DFT results

compound, case, method, remark, result
surface step CpRh(cod)* + O* → CpRh(cyclo[CCH2CH2CHCHCH2CH2CH])* + OH* on the Rh(100) surface, "cod: 1,5-cyclooctadiene", harmonic transition-state theory on rev-vdW-DF2, this method missed its lab check on barriers, "log10 of the forward rate coefficient in s⁻¹ per surface site at 200 °C, for unit coverages of the reactants -2.1; log10 of the forward rate coefficient in s⁻¹ per surface site at 300 °C, for unit coverages of the reactants 0.5; log10 of the forward rate coefficient in s⁻¹ per surface site at 400 °C, for unit coverages of the reactants 2.3"
conversion of surface-bound BH3 to surface-bound BH2 and one H adatom on Mo(321) with acac preadsorbed at an areal density of 1.8 nm⁻², "1.67 nm² cell, acac: acetylacetonate", harmonic transition-state theory on RPBE//rev-vdW-DF2, the layer has a lower arrangement that the search missed, "log10 of the forward rate constant in s⁻¹ at 200 °C 13.0; log10 of the forward rate constant in s⁻¹ at 300 °C 13.1; log10 of the forward rate constant in s⁻¹ at 400 °C 13.1; log10 of the reverse rate constant in s⁻¹ at 300 °C, per site at unit coverages 10.5"